Within r²SCAN+rVV10, the 121Sb Mössbauer spectrum of BaPt2BiSb (space group P21/m) is found to have an isomer shift (IS) at the Sb site relative to InSb of 1.18 mm/s, an eQV_zz(Sb) of -1.23 mm/s, a main component V_zz of the EFG tensor at Sb of 2.80 ×10²¹ V/m² and an EFG asymmetry parameter η at the Sb site of 0.82. Within r2SCAN meta-GGA, the 121Sb Mössbauer spectrum of Ta3Sb(PO4)6 (space group R3) is found to have an isomer shift (IS) at the Sb site relative to InSb of -12.94 mm/s, an eQV_zz(Sb) of 1.22 mm/s, a main component V_zz of the EFG tensor at Sb of -2.78 ×10²¹ V/m² and an EFG asymmetry parameter η at the Sb site of 0.00. The 121Sb Mössbauer spectrum of V4C2SbAs (space group P-6m2) was studied in r2SCAN meta-GGA, where its isomer shift (IS) at the Sb site relative to InSb equals -0.13 mm/s, its eQV_zz(Sb) equals 11.24 mm/s, its main component V_zz of the EFG tensor at Sb equals -25.6 ×10²¹ V/m² and its EFG asymmetry parameter η at the Sb site equals 0.00. Within r2SCAN meta-GGA, the 121Sb Mössbauer spectrum of hexagonal Ti5Sb3 (space group P63/mcm, no. 193) is found to have an isomer shift (IS) at the Sb site relative to InSb of 2.15 mm/s, an eQV_zz(Sb) of -3.75 mm/s, a main component V_zz of the EFG tensor at Sb of 8.56 ×10²¹ V/m² and an EFG asymmetry parameter η at the Sb site of 0.68. The 121Sb Mössbauer spectrum of K8AlSb4 (space group Fd-3m) was studied in r²SCAN+rVV10, where its isomer shift (IS) at the Sb site relative to InSb equals 0.77 mm/s, its eQV_zz(Sb) equals -7.36 mm/s, its main component V_zz of the EFG tensor at Sb equals 16.8 ×10²¹ V/m² and its EFG asymmetry parameter η at the Sb site equals 0.00. Within r2SCAN meta-GGA, the 121Sb Mössbauer spectrum of cubic PrOs4Sb12 (space group Im-3, no. 204) is found to have an isomer shift (IS) at the Sb site relative to InSb of 0.05 mm/s, an eQV_zz(Sb) of 8.82 mm/s, a main component V_zz of the EFG tensor at Sb of -20.1 ×10²¹ V/m² and an EFG asymmetry parameter η at the Sb site of 0.47. The 121Sb Mössbauer spectrum of tetragonal Sr2CoSbO6 (space group I4/mmm, no. 139) was studied in r2SCAN meta-GGA, where its isomer shift (IS) at the Sb site relative to InSb equals 8.27 mm/s, its eQV_zz(Sb) equals -3.25 mm/s, its main component V_zz of the EFG tensor at Sb equals 7.41 ×10²¹ V/m² and its EFG asymmetry parameter η at the Sb site equals 0.00. Within r2SCAN meta-GGA, the 121Sb Mössbauer spectrum of hexagonal Ti5Sb (space group P-62m, no. 189) is found to have an isomer shift (IS) at the Sb site relative to InSb of 2.77 mm/s, an eQV_zz(Sb) of 2.91 mm/s, a main component V_zz of the EFG tensor at Sb of -6.64 ×10²¹ V/m² and an EFG asymmetry parameter η at the Sb site of 0.00. The 121Sb Mössbauer spectrum of rhombohedral La2SbP (space group R-3m, no. 166) was studied in r²SCAN+rVV10, where its isomer shift (IS) at the Sb site relative to InSb equals 0.97 mm/s, its eQV_zz(Sb) equals 0.09 mm/s, its main component V_zz of the EFG tensor at Sb equals -0.20 ×10²¹ V/m² and its EFG asymmetry parameter η at the Sb site equals 0.00. Within r2SCAN meta-GGA, the 121Sb Mössbauer spectrum of tetragonal ScTaSbO6 (space group P42nm, no. 102) is found to have an isomer shift (IS) at the Sb site relative to InSb of -0.86 mm/s, an eQV_zz(Sb) of -1.49 mm/s, a main component V_zz of the EFG tensor at Sb of 3.40 ×10²¹ V/m² and an EFG asymmetry parameter η at the Sb site of 0.44. Within r2SCAN meta-GGA, the 121Sb Mössbauer spectrum of monoclinic Sc3SbPO (space group P21/m, no. 11) is found to have an isomer shift (IS) at the Sb site relative to InSb of 1.38 mm/s, an eQV_zz(Sb) of -3.63 mm/s, a main component V_zz of the EFG tensor at Sb of 8.27 ×10²¹ V/m² and an EFG asymmetry parameter η at the Sb site of 0.42. The 121Sb Mössbauer spectrum of monoclinic La5Sb2 (space group C2/c, no. 15) was studied in r²SCAN+rVV10, where its isomer shift (IS) at the Sb site relative to InSb equals 1.31 mm/s, its eQV_zz(Sb) equals -3.15 mm/s, its main component V_zz of the EFG tensor at Sb equals 7.19 ×10²¹ V/m² and its EFG asymmetry parameter η at the Sb site equals 0.61. Within r2SCAN meta-GGA, the 121Sb Mössbauer spectrum of hexagonal Hf4AuC2Sb (space group P-6m2, no. 187) is found to have an isomer shift (IS) at the Sb site relative to InSb of 0.32 mm/s, an eQV_zz(Sb) of 9.22 mm/s, a main component V_zz of the EFG tensor at Sb of -21.0 ×10²¹ V/m² and an EFG asymmetry parameter η at the Sb site of 0.00. Within r2SCAN meta-GGA, the 121Sb Mössbauer spectrum of tetragonal SrPt2Sb2 (space group I4/mmm, no. 139) is found to have an isomer shift (IS) at the Sb site relative to InSb of 0.57 mm/s, an eQV_zz(Sb) of -6.25 mm/s, a main component V_zz of the EFG tensor at Sb of 14.3 ×10²¹ V/m² and an EFG asymmetry parameter η at the Sb site of 0.00. Within r²SCAN+rVV10, the 121Sb Mössbauer spectrum of monoclinic Pb6BiSb2I3 (space group C2/m, no. 12) is found to have an isomer shift (IS) at the Sb site relative to InSb of 0.14 mm/s, an eQV_zz(Sb) of 2.05 mm/s, a main component V_zz of the EFG tensor at Sb of -4.68 ×10²¹ V/m² and an EFG asymmetry parameter η at the Sb site of 0.01. The 121Sb Mössbauer spectrum of monoclinic La6SbSe5 (space group C2/m, no. 12) was studied in r²SCAN+rVV10, where its isomer shift (IS) at the Sb site relative to InSb equals 1.23 mm/s, its eQV_zz(Sb) equals 0.17 mm/s, its main component V_zz of the EFG tensor at Sb equals -0.39 ×10²¹ V/m² and its EFG asymmetry parameter η at the Sb site equals 0.11. The 121Sb Mössbauer spectrum of tetragonal CsMg4SbAs2 (space group P4/mmm, no. 123) was studied in r²SCAN+rVV10, where its isomer shift (IS) at the Sb site relative to InSb equals 1.71 mm/s, its eQV_zz(Sb) equals -2.77 mm/s, its main component V_zz of the EFG tensor at Sb equals 6.32 ×10²¹ V/m² and its EFG asymmetry parameter η at the Sb site equals 0.00. Within r²SCAN+rVV10, the 121Sb Mössbauer spectrum of Ba6SbAs2I3 (space group C2/m) is found to have an isomer shift (IS) at the Sb site relative to InSb of 1.16 mm/s, an eQV_zz(Sb) of -2.08 mm/s, a main component V_zz of the EFG tensor at Sb of 4.74 ×10²¹ V/m² and an EFG asymmetry parameter η at the Sb site of 0.03. The 121Sb Mössbauer spectrum of hexagonal Ba3Sr3Sb2As4 (space group P-62m, no. 189) was studied in r²SCAN+rVV10, where its isomer shift (IS) at the Sb site relative to InSb equals 0.51 mm/s, its eQV_zz(Sb) equals -19.87 mm/s, its main component V_zz of the EFG tensor at Sb equals 45.3 ×10²¹ V/m² and its EFG asymmetry parameter η at the Sb site equals 0.00. The 121Sb Mössbauer spectrum of tetragonal Ca4SiSb (space group P4/mmm, no. 123) was studied in r2SCAN meta-GGA, where its isomer shift (IS) at the Sb site relative to InSb equals 1.82 mm/s, its eQV_zz(Sb) equals -0.15 mm/s, its main component V_zz of the EFG tensor at Sb equals 0.35 ×10²¹ V/m² and its EFG asymmetry parameter η at the Sb site equals 0.00. The 121Sb Mössbauer spectrum of YbZn2Sb2 (space group P-3m1) was studied in r²SCAN+rVV10, where its isomer shift (IS) at the Sb site relative to InSb equals 1.46 mm/s, its eQV_zz(Sb) equals 1.89 mm/s, its main component V_zz of the EFG tensor at Sb equals -4.32 ×10²¹ V/m² and its EFG asymmetry parameter η at the Sb site equals 0.00. The 121Sb Mössbauer spectrum of hexagonal SrRh6SbAs3 (space group P-6m2, no. 187) was studied in r2SCAN meta-GGA, where its isomer shift (IS) at the Sb site relative to InSb equals 2.88 mm/s, its eQV_zz(Sb) equals 0.84 mm/s, its main component V_zz of the EFG tensor at Sb equals -1.92 ×10²¹ V/m² and its EFG asymmetry parameter η at the Sb site equals 0.00. Within r²SCAN+rVV10, the 121Sb Mössbauer spectrum of YMgSb (space group I4/mmm) is found to have an isomer shift (IS) at the Sb site relative to InSb of 1.72 mm/s, an eQV_zz(Sb) of -0.89 mm/s, a main component V_zz of the EFG tensor at Sb of 2.03 ×10²¹ V/m² and an EFG asymmetry parameter η at the Sb site of 0.00. The 121Sb Mössbauer spectrum of orthorhombic Zr6C4Sb (space group Cmcm, no. 63) was studied in r2SCAN meta-GGA, where its isomer shift (IS) at the Sb site relative to InSb equals 1.74 mm/s, its eQV_zz(Sb) equals 2.66 mm/s, its main component V_zz of the EFG tensor at Sb equals -6.06 ×10²¹ V/m² and its EFG asymmetry parameter η at the Sb site equals 0.63. Within r²SCAN+rVV10, the 121Sb Mössbauer spectrum of tetragonal Ba4SnSb4 (space group P42/nmc, no. 137) is found to have an isomer shift (IS) at the Sb site relative to InSb of 0.56 mm/s, an eQV_zz(Sb) of -16.21 mm/s, a main component V_zz of the EFG tensor at Sb of 37.0 ×10²¹ V/m² and an EFG asymmetry parameter η at the Sb site of 0.24. Within r²SCAN+rVV10, the 121Sb Mössbauer spectrum of tetragonal TaSb (space group P4/nmm, no. 129) is found to have an isomer shift (IS) at the Sb site relative to InSb of 0.02 mm/s, an eQV_zz(Sb) of -2.91 mm/s, a main component V_zz of the EFG tensor at Sb of 6.65 ×10²¹ V/m² and an EFG asymmetry parameter η at the Sb site of 0.00. Within r²SCAN+rVV10, the 121Sb Mössbauer spectrum of orthorhombic Sr2MgBiSb (space group Cmc21, no. 36) is found to have an isomer shift (IS) at the Sb site relative to InSb of 1.40 mm/s, an eQV_zz(Sb) of -4.32 mm/s, a main component V_zz of the EFG tensor at Sb of 9.86 ×10²¹ V/m² and an EFG asymmetry parameter η at the Sb site of 0.48. Within r2SCAN meta-GGA, the 121Sb Mössbauer spectrum of rhombohedral In6SbO12 (space group R-3, no. 148) is found to have an isomer shift (IS) at the Sb site relative to InSb of 8.07 mm/s, an eQV_zz(Sb) of -1.91 mm/s, a main component V_zz of the EFG tensor at Sb of 4.35 ×10²¹ V/m² and an EFG asymmetry parameter η at the Sb site of 0.00. Within r²SCAN+rVV10, the 121Sb Mössbauer spectrum of monoclinic Y6SbTe3Se2 (space group C2/m, no. 12) is found to have an isomer shift (IS) at the Sb site relative to InSb of 1.76 mm/s and an eQV_zz(Sb) of -0.12 mm/s. The 121Sb Mössbauer spectrum of monoclinic Ba3Zn2Sb2As2 (space group C2/m, no. 12) was studied in r²SCAN+rVV10, where its isomer shift (IS) at the Sb site relative to InSb equals 0.41 mm/s, its eQV_zz(Sb) equals -15.80 mm/s, its main component V_zz of the EFG tensor at Sb equals 36.0 ×10²¹ V/m² and its EFG asymmetry parameter η at the Sb site equals 0.52. The 121Sb Mössbauer spectrum of monoclinic Rb3LaSb2Te6 (space group C2/m, no. 12) was studied in r²SCAN+rVV10, where its isomer shift (IS) at the Sb site relative to InSb equals -7.27 mm/s, its eQV_zz(Sb) equals 0.80 mm/s, its main component V_zz of the EFG tensor at Sb equals -1.83 ×10²¹ V/m² and its EFG asymmetry parameter η at the Sb site equals 0.04. Within r²SCAN+rVV10, the 121Sb Mössbauer spectrum of La4SiSbS2 (space group P2/m) is found to have an isomer shift (IS) at the Sb site relative to InSb of 1.08 mm/s, an eQV_zz(Sb) of -0.96 mm/s, a main component V_zz of the EFG tensor at Sb of 2.19 ×10²¹ V/m² and an EFG asymmetry parameter η at the Sb site of 0.77.